DFT results

Task: estimate the BLYP result for CaGaAlS4 (P4/nbm).
Answer: CBM effective mass 0.39 mₑ